Formula	Symmetry	Case	Functional	Remark	Binding-energy shift of the Se 3d photoemission peak from its position in the defect-free material [eV]	Se 3d initial-state CLS vs. defect-free bulk [eV]	ΔE_B(Se 3d) due to final-state effects (vs. the pristine host) [eV]
zinc-blende ZnSe	F-43m	interstitial H, charge -1, atom: Se with 4 Zn at 2.42 to 2.90 Å, 4.7 Å from the defect	r2SCAN ΔSCF	such values missed their lab check, which had only other elements	-0.66	-0.64	-0.02